First-principles data

Formula & Space group & System & Theory & Remark & Binding energy of one added F atom [eV] \\
\hline
Sc$_{3}$C$_{4}$ & P4/mnc, no. 128 & F$_{i}$ center & DFT-r2SCAN & with one C atom pushed out of its site, with the framework broken & 2.89 \\